{"compound": "YCuS2", "space_group": "P3m1", "method": "DFT-HSE06", "theoretical direct band gap [eV]": 3.153}
{"compound": "MgTlAsCl6", "space_group": "P312", "method": "rMS-RPBEl", "directional harmonic mean hole mass ⟨1/mh*⟩⁻¹ [m0]": 2.483}
{"compound": "Hg2Cd2Se3Te", "space_group": "Pm", "system": "-1.5% biaxial strain in the (100) plane", "method": "DFT-r2SCAN", "softest optical mode frequency at q = 0 (negative if unstable) [cm^-1]": 16.93}
{"compound": "MnTlAl2", "space_group": "I4/mmm", "method": "DFT-HSE06", "remark": "not the ground state", "DOS within ~0.2 eV of EF [states/eV per atom]": 0.417, "spin polarization P close to the Fermi level [%]": -22.58, "largest local spin magnetic moment μ_spin [μ_B]": 4.374}
{"compound": "ZnCdSSe", "space_group": "Cm", "system": "-0.5% biaxial strain in the (001) plane", "method": "DFT-r2SCAN", "remark": "without LO-TO splitting", "ω_max(Γ) [cm^-1]": 299}
{"compound": "ZrSnSe3Te", "space_group": "P3m1", "method": "rVV10", "bulk modulus K [GPa]": 31}
{"compound": "BaScPd2Ga2", "space_group": "P-3m1", "method": "rev-vdW-DF2", "V/N [Å3/atom]": 22.2}
{"compound": "MgCd2Hg2Se5", "space_group": "R3m", "method": "AM05", "V/N [Å3/atom]": 28.4}